First-principles data

Compound; Space group; Case; Functional; Density of states within about 0.2 eV of the Fermi level [states/eV per atom]
WHfO4; Cmmm; (010) slab, 6.9 Å slab; WC; 0.579